Computed values

Compound & Case & Functional & Remark & Cl 2p3/2 core-level shift (CLS) from the line of Cl bound to Zr in gas-phase ZrCl$_{4}$ [eV] \\
\hline
amorphous SiO$_{2}$ with 4.1 OH groups/nm² & Cl atom (in Cl2Zr; bonded to Zr; one of 2 alike) of the adsorbed product of the step O-H* + O-ZrCl3* → (O)2ZrCl2* + HCl (earlier: ZrCl4 binds at O-H and loses Cl as HCl), 0.69 nm⁻² coverage & PBEsol ΔSCF on r2SCAN+rVV10 geometries & not checked against measurements; one small patch, and a learned potential made the glass; the surface is metastable, as it has a lower form; the product may have lower forms & -0.83 \\